First-principles data

YTl3F6 (P21/c) by r2SCAN (remark: with spin-orbit coupling) => energy above competing phases 55 meV/atom